| crystal | space group | functional | result |
|---|---|---|---|
| YScSb | P4/nmm | r²SCAN | orbital-resolved DOS at EF for Y 4d (eV⁻¹ per Y atom) 0.84; orbital-resolved DOS at EF for Sc 3d (eV⁻¹ per Sc atom) 0.82; orbital-resolved DOS at EF for Sb 5s (eV⁻¹ per Sb atom) 0.006; orbital-resolved DOS at EF for Sb 5p (eV⁻¹ per Sb atom) 0.082 |
| UTl3 | Pm-3m | r²SCAN | orbital-resolved DOS at EF for U 6d (eV⁻¹ per U atom) 0.64; orbital-resolved DOS at EF for U 5f (eV⁻¹ per U atom) 0.72; orbital-resolved DOS at EF for Tl 6s (eV⁻¹ per Tl atom) 0.074; orbital-resolved DOS at EF for Tl 6p (eV⁻¹ per Tl atom) 0.27 |
| Sr3Ni4Ir2As6 | Immm | r²SCAN | orbital-resolved DOS at EF for Sr 4d (eV⁻¹ per Sr atom) 0.39; orbital-resolved DOS at EF for Ni 3d (eV⁻¹ per Ni atom) 0.53; orbital-resolved DOS at EF for Ir 5d (eV⁻¹ per Ir atom) 0.67; orbital-resolved DOS at EF for As 4s (eV⁻¹ per As atom) 0.025; orbital-resolved DOS at EF for As 4p (eV⁻¹ per As atom) 0.34 |
| Ti9O2N4 | P-3c1 | r²SCAN | orbital-resolved DOS at EF for Ti 3d (eV⁻¹ per Ti atom) 0.60; orbital-resolved DOS at EF for O 2p (eV⁻¹ per O atom) 0.089; orbital-resolved DOS at EF for N 2p (eV⁻¹ per N atom) 0.073 |